Simulation summary

RPBE gives the CsCl-type RuAl Σ3 (112)[1$\bar{1}$0] symmetric tilt boundary with Co replacing Al (solute coverage 1.15 atoms/nm²) (remark: not checked against measurements) a segregation energy at the most favourable site relative to the corresponding bulk RuAl site, negative if bound of -0.45 eV.